Calculated properties

Crystal, Space group, Case, Theory, Result
Ba4 O12 Ru3 Sn1, No. 166, -, r2SCAN, ΔEf -2.1 eV per atom
Ga1 Sc2 Te1, No. 194, substrate: Si(111), r2SCAN+rVV10, strain ε at the optimal simple lattice match with Si(111) 0.6 %; misfit strain for the best symmetry-preserving match to Si(111) 0.6 %; lattice mismatch strain with Si(111) for the best simple match that retains symmetry 0.6 %; smallest commensurate supercell area on Si(111) with at most 2% strain 13 Å²